Simulation summary

Q: What does HSE06 on r2SCAN geometries give for a Ga atom (bonded to 4 O at 1.83 to 1.89 Å) in In-Ga-Zn oxide (amorphous, 3:1:2 metal atomic ratio) (quenched structure 6, no defects) (remark: such values missed their lab check; a learned potential made the glass)?
A: The ⁷¹Ga QCC (C_Q) is 19.0 MHz.

Q: What does optB88-vdW//rev-vdW-DF2 give for the reaction CO2* → CO* + O* on Al-terminated Al3Ta(110) (remark: the same calculation in rev-vdW-DF2 missed its lab check; the saddle has no imaginary mode on a rigid slab)?
A: The forward activation barrier from the adsorbed reactant is 0.15 eV and the transition-state energy relative to the gas-phase reactant is -0.88 eV.

Task: estimate the DD-PBE0 result for O_i in a melt-quenched a-InGaZnO4 model, dT/dt = -270 K/ps during the quench (at a site where it rests at charge 0 as a peroxide ion, with O bonded to Ga at 1.84 Å, Zn at 2.01 Å, and O bonded to In at 2.13 Å) (remark: a learned potential made the glass; not checked against measurements, and a related check on crystals missed; a single hole may be bound too weakly; one site in one model; a lower form of another sort isn't counted).
Answer: effective Hubbard correlation energy U of the defect -0.53 eV

Q: What does transition-state theory on rev-vdW-DF2//r2SCAN+rVV10 give for the reaction SiH3(NiPr2) → SiH2(NiPr2)* + H* (SiH3(NiPr2) = (diisopropylamino)silane) on W (110), bare (1.13 nm² surface unit cell, gas-phase pressure of 10 Pa) (remark: this method missed its lab check on sticking probabilities; an upper limit; no saddle was found; other bonds change too)?
A: The log10 of net reaction events per site per second at 150 °C, disregarding competing reactions is 4.3, the log10 of net reaction events per site per second at 250 °C, disregarding competing reactions is 4.3, the log10 of net reaction events per site per second at 350 °C, disregarding competing reactions is 4.3 and the log10 of net reaction events per site per second at 450 °C, disregarding competing reactions is 4.2.

Q: What does RPBE//r2SCAN+rVV10 give for the etch step *OH + *OH → *O + H2O(g) (H2O forming from OH and a neighbouring OH; once the site has reacted with 2 HBr) on clean monoclinic HfO2(001) surface (1.06 nm² surface cell) (remark: not checked against measurements; the product is barely a minimum; the surface is metastable, as it has a lower form)?
A: The product desorption energy is -0.15 eV.

Q: What does r2SCAN+rVV10 give for single Cu atom on free-standing graphene with a six-atom vacancy (one ring removed) whose 6 edge atoms are each terminated by one H (remark: this method missed its lab check; the top is a crossing of two electronic states)?
A: The energy of the transition state for crossing the sheet, with the free atom as zero is 0.06 eV, the relative energy of the pass-through transition state (zero: Cu atom in its bulk) is 4.20 eV and the energy difference between the penetration transition state and an adatom on the pristine sheet, positive if the transition state is higher is 0.69 eV.

Task: estimate the RPBE//rev-vdW-DF2 result for cyclo[C(CH3)(SiCl2)CHCHCHCH] adsorbed on Si-terminated ZrSi2(021) (axes c < a < b) (remark: the same calculation in rev-vdW-DF2 missed its lab check).
Answer: formation energy ΔE_f with respect to gaseous CH4, SiH4, HCl and H2 6.28 eV

Q: What does r2SCAN + spin-orbit coupling give for Au (space group Fm-3m) (r2SCAN structure)?
A: The ρλ at constant λ is 8.54 ×10⁻¹⁶ Ω m².

Task: estimate the r2SCAN+rVV10 result for a freestanding (210)-oriented brookite (Pbca) TiO2 film 5 cation layers thick (indices based on a 9.2 × 5.4 × 5.1 Å unit cell, bare surfaces) (remark: not checked against measurements; these methods wrongly put other TiO2 phases below rutile).
Answer: ΔE vs. bulk rutile (P42/mnm) 239.5 meV per cation and bulk energy difference ΔE (parent crystal minus P42/mnm rutile) -15.8 meV per cation

Q: What does HSE give for polar orthorhombic (Pca21) HfO2 with Sc on 3.12% of the cation sites and Ta on 3.12% of the cation sites (stress-free, one quasi-random Hf30ScTaO64 cell) (remark: not checked against measurements)?
A: The isotropic aggregate bulk modulus, (K_V + K_R)/2 is 218 GPa and the arithmetic mean of the Voigt and Reuss shear moduli is 118 GPa.

Task: estimate the scalar-relativistic CCSD(T) result for an isolated pair of neutral Na and La atoms (lowest electronic state found, relative to the separate atoms) (remark: not checked against measurements; less sure, as one determinant describes the pair poorly).
Answer: interatomic potential energy U(r) at r = 2.2 Å 1.840 eV, interatomic potential energy U(r) at r = 2.4 Å 0.852 eV, interatomic potential energy U(r) at r = 2.6 Å 0.278 eV and interatomic potential energy U(r) at r = 2.8 Å -0.058 eV

Q: What does CCSD(T)//ωB97X-D3(BJ) give for the gas-phase dissociative electron attachment e⁻ + ZrEtCl3 → ZrCl3⁻ + C2H5 (remark: not checked against measurements; a ground state's spin is unsure)?
A: The thermodynamic energy threshold E_thr at 0 K is 1.39 eV.

Task: estimate the HISS result for Cu substituting for Ga, with H added, near the a-Al2O3/a-InGaZnO4 interface (z = 1.9 Å into amorphous InGaZnO4, with z = 0 at interface 1) (remark: one site in one model; a metastable level in HSE06; the same calculation in HSE06 missed its lab check).
Answer: defect level (+1/0) above E_V of a-InGaZnO4 1.20 eV

Task: estimate the r2SCAN+rVV10 result for the reaction B-O + NH3 → B-NH2 + H-O of one molecule with one B-O bond in amorphous Si28B6P4O75 (BPSG, 3 B : 2 P : 14 Si) (attack on B with 3 O ligands, at one bond of length 1.37 Å selected for a low TS, leaving O attached to 1 B and 1 Si at 144° relative to the bond) (remark: barely checked against measurements; the glass is a bond-switching model; other bonds change too; probably about 0.2 eV too low, to judge by coupled cluster on molecules; the highest of 3 saddles).
Answer: E_TS (vs. free gas + empty glass) 0.32 eV and E_act with respect to the molecule's most favorable state next to the bond 0.85 eV

Q: What does ωB97M-V//ωB97X-D3(BJ) give for the gas-phase ion-pair formation e⁻ + SnMe3(NCO) → SnMe3⁺ + NCO⁻ + e⁻ (remark: not checked against measurements)?
A: The thermodynamic energy threshold E_thr at 0 K is 7.00 eV.

Q: What does r2SCAN+rVV10 give for monoclinic Hf0.5Zr0.5O2, space group P21/c, with Sn substituted on 12.5% of the cation sublattice (fully relaxed Hf14Zr14Sn4O64 supercell, one special quasi-random structure) (remark: not checked against measurements)?
A: The shortest axis of the pseudocubic unit cell is 5.110 Å, the intermediate pseudo-cubic cell parameter is 5.188 Å and the largest pseudocubic lattice parameter is 5.293 Å.

Q: What does r²SCAN give for Al on a Ni site at the Σ5 (210)[001] symmetric tilt grain boundary of CaF2-type NiSi2 (Γ = 1/1.30 atoms/nm²) (remark: not checked against measurements; the fracture surfaces are metastable; the cut leaves faces that lie above the crystal's plain ones)?
A: The effect of solute on work of separation, per solute atom, Rice-Wang (positive = cohesion-enhancing, negative = embrittling), ground-state solute site on either fracture surface is -0.89 eV, the W_sep(segregated) − W_sep(clean), solute at the lowest-energy site on either fracture surface is -0.11 J/m2 and the solute segregation energy to the free surface of NiSi2, substitutional bulk reference, most favourable site on either fracture surface (negative favours segregation) is -2.85 eV.

Q: What does r²SCAN give for a Ga atom (neighbours O at 1.84, 1.88, 1.91 and 1.93 Å; nearest metal Ga at 2.95 Å; 2.35 Å from the defect) at an O vacancy (charge +2; the missing O was bonded to 1 In and 2 Ga; nearest metals Ga at 2.3 Å, Ga at 2.3 Å, Ga at 2.6 Å, Ga at 2.8 Å and In at 3.1 Å) in amorphous In-Ga mixed oxide with a molar In-to-Ga ratio of 1:1 (remark: such values missed their lab check; a learned potential made the glass)?
A: The ⁷¹Ga QCC (C_Q) is 25.1 MHz and the asymmetry η_Q of the quadrupole coupling tensor is 0.27.

Task: estimate the r²SCAN result for a Zn atom (bonded to 4 O; 3.73 Å from the defect) at an O vacancy holding one H (charge +1; as H on metal; the missing O was bonded to 2 In, 1 Ga and 1 Zn; nearest metals In at 2.0 Å, In at 2.2 Å, Zn at 2.5 Å, Ga at 2.8 Å and Zn at 3.6 Å) in amorphous In-Ga-Zn oxide (In:Ga:Zn = 5:1:3) (remark: not checked against measurements; a learned potential made the glass; the structure isn't a minimum in HSE06; without the cell's charged background, about 0.2 eV higher per unit of positive charge; with the core hole its sign may differ).
Answer: Zn 1s binding energy shift in the initial-state approximation, relative to the Zn mean in the pristine film 0.18 eV and ΔE_B(Zn 1s, initial state) with respect to the same site in the defect-free cell -0.01 eV

Task: estimate the r²SCAN result for V_O near the a-Al2O3/a-InGa3Zn2O8 interface (3.9 Å from interface 2 in a-InGa3Zn2O8, coordinated by 2 Ga and 1 Zn) (remark: one site in one model; one charge is only metastable; the glass itself may hold the carrier; a lower structure may be missing; the same calculation in HSE06 missed its lab check).
Answer: defect level (+2/+1) above E_V of a-InGa3Zn2O8 2.20 eV

Task: estimate the HSE06 on r2SCAN geometries result for interstitial copper diffusion in trigonal Nb2N (space group P-31m) (remark: not checked against measurements; a hybrid on so coarse a k-mesh is unreliable in a metal).
Answer: migration energy in the (001) plane 1.34 eV

Task: estimate the RPBE//rev-vdW-DF2 result for TiI4* on Si-terminated TiSi(210) (cell axes b < c < a) (remark: the same calculation in rev-vdW-DF2 missed its lab check).
Answer: chemisorption or physisorption energy (negative if bound) -1.05 eV and formation energy with Ti(s), HI(g) and H2(g) as reference states -5.42 eV

Q: What does LC-ωPBE-D3(BJ)/SMD//B3LYP-D4 give for the wet-etch step in which aqueous F⁻ breaks the Si-O bond of the SiO2 cluster model Si(OH)3-OSiH3 (3 added explicit waters, c(etchant) = 1 mol/L, along the associative path) (remark: this method missed its lab check)?
A: The overall free-energy barrier ΔG‡ (25 °C, largest climb from the reactants or any earlier minimum) is 68.0 kJ mol⁻¹ and the log₁₀(k_TST/s⁻¹) per bond (25 °C, [etchant] = 1 M) is 0.9.

Task: estimate the HSE06 + Boltzmann transport with a constant mean free path result for orthorhombic CaAuAl (space group Pnma) (relaxed using the r2SCAN functional, b the shortest axis and c the longest) (remark: the same calculation in r2SCAN missed its lab check).
Answer: low-field Hall coefficient R_0 for H ∥ a at T = 295 K 0.357 ×10⁻¹⁰ m³/C, ordinary R_H at 295 K (H ∥ b, low-field limit, negative if electron-like) -0.776 ×10⁻¹⁰ m³/C, ordinary weak-field Hall coefficient at 295 K with the field along the c axis (negative for electron-like carriers) 0.086 ×10⁻¹⁰ m³/C and ordinary Hall effect (OHE) coefficient averaged over orientations at 295 K (weak field, negative for electrons) -0.111 ×10⁻¹⁰ m³/C

Q: What does transition-state theory on HSE06-D3(BJ)//r2SCAN+rVV10 give for the reaction N-GaEt2* + NH3 → N-GaEt(NH2)* + C2H6 (co-reactant's ligand exchange; following N-H* + GaEt3 → N-GaEt2* + C2H6; the grafted Ga is bonded to one N and one NH2 of the surface) on β-Si3N4(0001) substrate with reactive-site densities of 6.0 NH2/nm² and 6.0 NH/nm² (1.50 nm² surface cell) (remark: r2SCAN+rVV10 missed its lab check on barriers)?
A: The decadic logarithm of the rate per available site in 1/s, from the gas phase over the barrier, at 1 Torr and 100 °C is -11.5, the decadic logarithm of the rate per available site in 1/s, from the gas phase over the barrier, at 1 Torr and 200 °C is -8.3, the decadic logarithm of the rate per available site in 1/s, from the gas phase over the barrier, at 1 Torr and 300 °C is -6.2, the decadic logarithm of the rate per available site in 1/s, from the gas phase over the barrier, at 1 Torr and 400 °C is -4.6, the log10 k_ads→TS (k in s⁻¹) at 100 °C is -6.9 and the log10 k_ads→TS (k in s⁻¹) at 200 °C is -2.7.

Task: estimate the ωB97M-V//ωB97X-D3(BJ) result for the gas-phase dissociative ionization e⁻ + MoCp(OH)2 → MoCp(OH) + OH⁺ + 2 e⁻ (remark: not checked against measurements; a ground state's spin is unsure).
Answer: thermodynamic energy threshold E_thr at 0 K 16.75 eV

Q: What does r2SCAN+rVV10 give for Al adatom on a free-standing 1T-SnS2 monolayer with a nearest-neighbour S divacancy across the layer, one vacancy in the top and one in the bottom face (in its most strongly bound position)?
A: The perpendicular distance from the mid-plane of the sheet is 0.66 Å, the Bader charge of Al is 2.05 e, the shortest Al–S distance d_min is 2.26 Å and the shortest Al–Sn distance d_min is 2.79 Å.

Task: estimate the scalar-relativistic r2SCAN result for an isolated Al⁰–Pd⁰ atom pair (lowest state found, repulsive part of V(R), classical collision of moving Al with stationary Pd, lab-frame projectile energy) (remark: not checked against measurements).
Answer: nuclear stopping cross-section S_n(E) at E = 125 eV 145 eV Å², nuclear stopping cross-section S_n(E) at E = 376 eV 268 eV Å², nuclear stopping cross-section S_n(E) at E = 1254 eV 446 eV Å² and nuclear stopping cross-section S_n(E) at E = 3761 eV 641 eV Å²

Q: What does transition-state theory with Eckart tunneling on ωB97M-V//ωB97X-D3(BJ) give for the gas-phase reaction CH3CH2SH + Si(O)(OSiH3)3 → CH2CH2SH + Si(OH)(OSiH3)3 (second reactant: a molecular model of a non-bridging oxygen, which is an Si-O radical; surface modeled: silica) (remark: not checked against measurements; overstated, as the saddle lies below the reactants)?
A: The log₁₀ reaction probability per collision (100 °C, high-pressure limit) is -5.7, the log₁₀ reaction probability per collision (200 °C, high-pressure limit) is -6.1, the log₁₀ reaction probability per collision (300 °C, high-pressure limit) is -6.3 and the log₁₀ reaction probability per collision (400 °C, high-pressure limit) is -6.4.

Task: estimate the r²SCAN result for amorphous indium gallium zinc oxide (In:Ga:Zn = 1:1:2 in atomic ratio) with interstitial hydrogen (realization no. 2 of the 162-atom cell) (remark: a learned potential made the glass; not checked against measurements).
Answer: mean O-site energy relative to the most stable form identified, over all O sites, +1 charge state 0.59 eV and standard deviation of the energy over all O sites, charge +1 0.35 eV

Q: What does r²SCAN give for a free-standing (100) slab, 0.45 nm thick, of cubic RhAl (space group Pm-3m) (conduction along [010] at 300 K, 3 layers of atoms, each face ending in aluminum) (remark: not checked against measurements; the relaxation wasn't fully converged; magnetic here, unlike the bulk, perhaps spuriously; functionals differ widely on its moments)?
A: The ballistic Landauer conductance per unit width at μ − E_F = -0.2 eV is 5.21 G₀/nm, the ballistic Landauer conductance per unit width at μ − E_F = -0.1 eV is 5.37 G₀/nm, the ballistic Landauer conductance per unit width at μ − E_F = +0.1 eV is 5.67 G₀/nm and the ballistic Landauer conductance per unit width at μ − E_F = +0.2 eV is 5.79 G₀/nm.

Q: What does r²SCAN give for the Σ43 (761)[-111] symmetric tilt grain boundary in bcc Nb?
A: The nearest-neighbour Nb–Nb spacing (minimum) is 2.58 Å.